Simulation summary

| Formula | Symmetry | Theory | Eg (PBE0) [eV] |
|---|---|---|---|
| LiBeCl3 | C2/m | PBE0 | 8.37 |
| PbLa2S4 | I-42d | PBE0 | 3.45 |